DFT results

a-Si3N4 with an areal density of 4.3 per nm² for NH2 and 4.3 per nm² for NH, reaction Mo(CO)6 → MoC6O6(NH2)* (in which the surface's Si-N bond parts, with what it took from the surface in brackets) at a full inhibitor layer of trichloro(propyl)silane (bound by Si(nPr)Cl3 + H* → SiC3H7Cl2* + HCl; 2.6 per nm²), less one molecule per cell,, 1.16 nm² cell, gas at 10 Pa by transition-state theory on optB88-vdW//r2SCAN+rVV10 (remark: not checked against measurements; from a constrained structure, not a true saddle; its edge-sharing tetrahedra may be unusually reactive; one patch of a glass that a learned potential made; the slab has a lower form; with estimated vibrations) => log10 of the rate constant of the reaction from the adsorbed state in s⁻¹ (250 °C) -8.1